Calculated properties

Crystal, Space group, Method, Wavelength of the dip in reflectivity [nm], R_min at the reflectivity dip [%]
Ba2Pt2Al, #166, r²SCAN+rVV10, 550, 41
AgAl7, #69, DFT (r2SCAN), 670, 81
Fe3Co4Ge, #123, DFT (r2SCAN), 440, 52
RuPtGaAl, #216, DFT (r2SCAN), 530, 43
LiThPt2Ga2, P-3m1, DFT (r2SCAN), 400, 39
Sr2MgPt3As4, #115, DFT (r2SCAN), 420, 31
MgFe6Sn6, #191, DFT (r2SCAN), 420, 50
CaTiIr2Ge, #119, DFT (r2SCAN), 670, 39
Nb8Al, Fmmm, DFT (r2SCAN), 410, 49
Cu5In, #12, DFT (r2SCAN), 490, 45
LaAu4In3, #166, DFT (r2SCAN), 550, 64
Ti3Rh2Zn, #123, DFT (r2SCAN), 470, 41
Zn5Al, #12, DFT (r2SCAN), 490, 75
Y3Zn2Al7, #166, DFT (r2SCAN), 400, 59
L21 Ni2HfAl, -, DFT (r2SCAN), 650, 33
CaCoGe2, Cmcm, DFT (r2SCAN), 550, 40
ScMgAgIn, F-43m, DFT (r2SCAN), 510, 35
ordered Mg0.5Zn0.5Rh, #225, DFT (r2SCAN), 580, 46
MgCuZn4, #51, DFT (r2SCAN), 700, 68
BaAu2Al3, Cmcm, DFT (r2SCAN), 400, 55
Pd2Si3, #194, DFT (r2SCAN), 520, 42
Sc7Pd2TeSe, #44, DFT (r2SCAN), 410, 33
Y2CuGa2Ge, P-6m2, DFT (r2SCAN), 390, 37
Ti4CoNi, #123, DFT (r2SCAN), 430, 49
Zr3Zn3N, #227, DFT (r2SCAN), 440, 34
ScTiC2, P63/mmc, DFT (r2SCAN), 420, 30
IrPdZnIn, #216, DFT (r2SCAN), 650, 55
Y2Au3Ga4Al, #115, DFT (r2SCAN), 420, 48
Pd3SbTe, #26, DFT (r2SCAN), 660, 56
HfTiSn, #194, DFT (r2SCAN), 400, 41
In4BiTe2, #141, r²SCAN+rVV10, 740, 53
BaCu2GaGe, P4/nmm, DFT (r2SCAN), 440, 32